Calculated properties

S(O) (site 5 of 5) in H2CuSeO5 (P-1) (1 in 20) was studied in r2SCAN, where its net μ_spin per cell equals 4 μ_B and its largest local magnetic moment (spin contribution) equals 0.744 μ_B. Within rev-vdW-DF2, a sheet of GeBiGaTe4 (R3m) (1 layer) is found to have an electronic density of states near the Fermi level (within about 0.2 eV) of 0.219 states/eV per atom.